ScCu3O6 in Cmmm by r2SCAN+U → largest atomic moment 0.94 μB, magnetisation 0.00 T, lead of parallel spins over the best other order -46 meV per magnetic atom
β-manganese(II) sulfide by r2SCAN+rVV10 → largest atomic moment 4.10 μB, magnetisation 0.00 T, lead of parallel spins over the best other order -208 meV per magnetic atom [measured: ordered moment = 5 μB (β, for Mn, 4.7 K)]
Mg3Ag6Ga in P21/m by r²SCAN → formation energy -0.13 eV per atom
Co9YSi2 (110) in I4_1/amd by r²SCAN → surface energy 2.21 J/m²
Co4Fe in I4/m by r²SCAN → formation energy 0.00 eV per atom
PbGe2I6 in R-3m by HSE06+D3 → calculated band gap 2.41 eV
Al8Mn4Lu in I4/mmm by r²SCAN → net magnetic moment 0.00 μB per atom
orthorhombic silver tantalate in Cmcm by HSE06 → calculated least direct gap 3.36 eV, calculated band gap with spin-orbit coupling 3.32 eV, density 9.19 g/cm³, energy above competing phases 9 meV/atom [measured: AgTaO3 (perovskite type): density = 9.244 g/cm³ (X-ray cell volume)]